Computed values

| compound | case | method | remark | result |
|---|---|---|---|---|
| monoclinic ZrO2(-111) hydroxylated to 4.5 bridging OH nm⁻² | ordered monolayer of the silanetriol C4H12O3Si (O-H* + R-Si(OH)3 → O-Si(OH)2R* + H2O, R = butyl), Γ = 2.25 molecules nm⁻², 1/cell | BEEF-vdW on rev-vdW-DF2 geometries | not checked against measurements; the silanes aren't cross-linked; protons moved, so the layer isn't quite the equation's product; includes a rearrangement of the surface | reaction energy per molecule (from the uncoated surface and the gas, negative if favourable) -1.38 eV |
| unmodified rhenium (0001) | ordered monolayer of the carboxylic acid C11H5F17O2 (R-COOH → RCOO* + ½ H2, R = 1H,1H,2H,2H-perfluorodecyl), Γ = 2.54 molecules nm⁻², 1/cell | optB88-vdW on rev-vdW-DF2 geometries | not checked against measurements | reaction energy per molecule (from the uncoated surface and the gas, negative if favourable) -2.49 eV |
| bare Ir(111) | ordered monolayer of the thiol C12H10S (R-SH → RS* + ½ H2, R = biphenyl-4-yl), 4.49 molecules per nm², 2 per cell | r2SCAN+rVV10 on rev-vdW-DF2 geometries | not checked against measurements; a thicker slab probably binds a little more strongly | reaction energy per molecule (from the uncoated surface and the gas, negative if favourable) -2.29 eV |
| bare α-Al2O3(1-102) | ordered monolayer of the thiol C10H5F17S (R-SH → RS* + H*, R = 1H,1H,2H,2H-perfluorodecyl, H* on a surface anion), 2.05 molecules per nm², 1 per cell | r2SCAN+rVV10 on rev-vdW-DF2 geometries | not checked against measurements | reaction energy per molecule (from the uncoated surface and the gas, negative if favourable) -2.57 eV |
| unmodified gold (111) | ordered monolayer of the phosphonic acid C11H25O3P (R-PO(OH)2 → RPO3H* + ½ H2, R = undecyl), Γ = 4.58 molecules nm⁻², 1/cell | optB88-vdW on rev-vdW-DF2 geometries | not checked against measurements; without the herringbone reconstruction | reaction energy per molecule (from the uncoated surface and the gas, negative if favourable) -1.79 eV |
| bare rutile GeO2(110) | ordered monolayer of the amine C12H27N (R-NH2 → RNH2*, R = dodecyl), 3.74 molecules per nm², 2 per cell | r2SCAN+rVV10 on rev-vdW-DF2 geometries | not checked against measurements; sensitive to the slab's thickness | reaction energy per molecule (from the uncoated surface and the gas, negative if favourable) -2.62 eV |
| bare tetragonal SrTiO3(001), SrO-ended | ordered monolayer of the phosphonic acid C8H19O3P (R-PO(OH)2 → RPO3H* + H*, R = octyl, H* on a surface anion), Γ = 3.3 molecules nm⁻², 1/cell | rev-vdW-DF2 | not checked against measurements | reaction energy per molecule (from the uncoated surface and the gas, negative if favourable) -3.45 eV; reaction energy per area (from the uncoated surface and the gas, negative if favourable) -11.4 eV/nm² |
| pristine TiN(100) | ordered monolayer of the carboxylic acid C7HF5O2 (R-COOH → RCOO* + ½ H2, R = pentafluorophenyl), Γ = 2.8 molecules nm⁻², 1/cell | r2SCAN+rVV10 on rev-vdW-DF2 geometries | not checked against measurements | reaction energy per molecule (from the uncoated surface and the gas, negative if favourable) -2.96 eV; work function of the uncoated surface 2.80 eV |
| clean TiO2 anatase (101) | ordered monolayer of the thiol C6H5F9S (R-SH → RS* + H*, R = 1H,1H,2H,2H-perfluorohexyl, H* on a surface anion), Γ = 2.58 molecules nm⁻², 1/cell | optB88-vdW on rev-vdW-DF2 geometries | not checked against measurements; protons moved, so the layer isn't quite the equation's product | reaction energy per molecule (from the uncoated surface and the gas, negative if favourable) -1.61 eV |
| unmodified nickel (111) | ordered monolayer of the amine C18H39N (R-NH2 → RNH2*, R = octadecyl), Γ = 3.85 molecules nm⁻², 1/cell | optB88-vdW on rev-vdW-DF2 geometries | not checked against measurements | reaction energy per molecule (from the uncoated surface and the gas, negative if favourable) -2.85 eV |
| unmodified niobium (110) | ordered monolayer of the thiol C12H26S (R-SH → RS* + ½ H2, R = dodecyl), Γ = 3.72 molecules nm⁻², 2/cell | r2SCAN+rVV10 on rev-vdW-DF2 geometries | not checked against measurements | reaction energy per molecule (from the uncoated surface and the gas, negative if favourable) -3.90 eV; work function of the uncoated surface 4.68 eV |
| bare rutile SnO2(110) | ordered monolayer of the carboxylic acid C7HF5O2 (R-COOH → RCOO* + H*, R = pentafluorophenyl, H* on a surface anion), Γ = 1.86 molecules nm⁻², 2/cell | BEEF-vdW on rev-vdW-DF2 geometries | not checked against measurements; sensitive to the slab's thickness | reaction energy per molecule (from the uncoated surface and the gas, negative if favourable) -2.50 eV |
| bare Cu(111) | ordered monolayer of the carboxylic acid C8H8O2 (R-COOH → RCOO* + ½ H2, R = benzyl), 3.64 molecules per nm², 1 per cell | rev-vdW-DF2 | not checked against measurements | reaction energy per molecule (from the uncoated surface and the gas, negative if favourable) -0.97 eV; reaction energy per area (from the uncoated surface and the gas, negative if favourable) -3.5 eV/nm²; work function of the uncoated surface 5.07 eV |
| bare MgO(100) | ordered monolayer of the carboxylic acid C13H26O2 (R-COOH → RCOO* + H*, R = dodecyl, H* on a surface anion), 3.25 molecules per nm², 2 per cell | BEEF-vdW on rev-vdW-DF2 geometries | not checked against measurements | reaction energy per molecule (from the uncoated surface and the gas, negative if favourable) -1.92 eV |
| bare Pt(111) | ordered monolayer of the alcohol C12H26O (R-OH → RO* + ½ H2, R = dodecyl), 4.28 molecules per nm², 2 per cell | BEEF-vdW on rev-vdW-DF2 geometries | not checked against measurements | reaction energy per molecule (from the uncoated surface and the gas, negative if favourable) -0.10 eV; work function of the uncoated surface 5.92 eV |
| bare AlN(10-10) | ordered monolayer of the phosphonic acid C10H6F17O3P (R-PO(OH)2 → RPO3H* + H*, R = 1H,1H,2H,2H-perfluorodecyl, H* on a surface anion), 2.16 molecules per nm², 1 per cell | optB88-vdW on rev-vdW-DF2 geometries | not checked against measurements; protons moved, so the layer isn't quite the equation's product | reaction energy per molecule (from the uncoated surface and the gas, negative if favourable) -7.80 eV |